Ti3MoRu2 (P4/mmm) by r2SCAN+rVV10 → formation enthalpy -0.58 eV per atom
HfNiSi3 (P2/m) by r²SCAN → formation enthalpy -0.54 eV per atom
HfVS4 (P-3m1) by rVV10 → formation enthalpy -1.28 eV per atom
Al3VO7 (R3m) by PBEsol → formation enthalpy -2.85 eV per atom
TaGaO2 (R-3m) by RPA@r2SCAN → formation enthalpy -1.74 eV per atom
TaPd (R-3m) by SCAN → formation enthalpy -0.14 eV per atom
ordered Mg0.25Hg0.75Se (R3m) by r²SCAN → formation enthalpy -0.54 eV per atom
TiNbRh6Tl4 (Cmmm) by r2SCAN+SOC (remark: doubtful: it includes the strain energy of another functional's geometry) → formation enthalpy -0.21 eV per atom
TaPtS4 (P2/m) by r²SCAN (remark: doubtful: it includes the strain energy of another functional's geometry) → formation enthalpy -0.70 eV per atom
IrTa2Ge2 (C2/m) by r²SCAN → formation enthalpy -0.26 eV per atom
TaAg2 (P6_422) by r²SCAN → formation enthalpy 0.59 eV per atom
Al4NPAs2 (P3m1) by r²SCAN → formation enthalpy -0.61 eV per atom
Sc2AuAl4Ge2 (I4/mmm) by LAK (remark: doubtful: it includes the strain energy of another functional's geometry) → formation enthalpy -0.35 eV per atom
palmierite-type Ba3Nb2O8 (R-3m) by LDA (remark: doubtful: it includes the strain energy of another functional's geometry) → formation enthalpy -3.31 eV per atom
Sn2GeZnS4 (Pm) by rVV10 → formation enthalpy -0.58 eV per atom
Ge2SnSSe2 (C2), C2 order with 56% unlike pairs by LDA → formation enthalpy -0.29 eV per atom